orthorhombic-I O₂Zr (Pbca)
functional: TASK
me*: 1.61 mₑ

wurtzite-derived N₃PZn₂, +2.4% uniaxial strain along [100]
functional: DFT-r2SCAN
me*: 0.33 mₑ

AgScSe₄Zr (Imma)
functional: DFT-HSE06
me*: 0.32 mₑ

Ba2CuInO3S (P4/nmm)
functional: DFT-r2SCAN
me*: 0.28 mₑ

CrO₈RbSe₂ (P3̄), on the lattice of RbCrS2O8
functional: DFT-r2SCAN
me*: 2.79 mₑ

CaK₂O₇Ta₂ (I4/mmm)
functional: r2SCAN+rVV10
me*: 0.45 mₑ

BeMg₆Te₇ (R3)
functional: r2SCAN-L
me*: 0.41 mₑ

ordered BeGeP₁.₅As₀.₅ (C2)
functional: DFT-HSE06
me*: 0.35 mₑ

Hf2SiGeO8 (Pmma)
functional: DFT-PBEsol
me*: 0.42 mₑ

PtSe₆TiZr (Cm)
functional: rev-vdW-DF2
remark: doubtful: the gap is so narrow that the bands may be inverted
me*: 0.66 mₑ

Ag₂Ga₂S₅Zn (Cm), -0.5% biaxial strain in the (001) plane
functional: DFT-PBEsol
me*: 0.13 mₑ

CsSnSbBr6 (P312)
functional: DFT-PBEsol
me*: 0.64 mₑ

cinnabar (HgS) (P3221), +4.5% shear strain between [1-100] and [11-20]
functional: vdW-DF
me*: 0.44 mₑ
experiment: unstrained HgS (zinc blende, F-43m): electron mass 0.05 m_e

RbKC2O2 (Cmcm)
functional: mBJ
me*: 0.72 mₑ

ordered Mg₀.₂₅Cd₀.₂₅Zn₀.₅O (I4̄m2)
functional: DFT-PBEsol
remark: doubtful: the gap is so narrow that the bands may be inverted
me*: 0.19 mₑ

La4SnPbO10 (P2/m)
functional: DFT-r2SCAN
me*: 0.47 mₑ

AgCuF₂Pb₂S₂ (P4̄m2)
functional: optB88-vdW
me*: 0.85 mₑ

Au₂C₂N₂OS (Pm), on the lattice of Ag2N2C2SO
functional: TASK
me*: 0.75 mₑ

SnGeS2Se2 (Cm), +2% biaxial strain in the (100) plane
functional: AK13
remark: doubtful
me*: 0.60 mₑ

B₂O₃-I, +3% uniaxial strain along [0001]
functional: DFT (LDA)
me*: 1.58 mₑ

AgTe₂Y (I4̄2d)
functional: DFT-PBEsol
me*: 1.02 mₑ

zincblende MgSe, +1.12% shear strain between [001] and [110]
functional: DFT-r2SCAN
me*: 0.21 mₑ

InAl5P6 (C222), -0.75% biaxial strain in the (001) plane
functional: DFT-PBEsol
me*: 0.33 mₑ

P₂S₆SbTl (P2₁)
functional: GLLB-SC
me*: 1.43 mₑ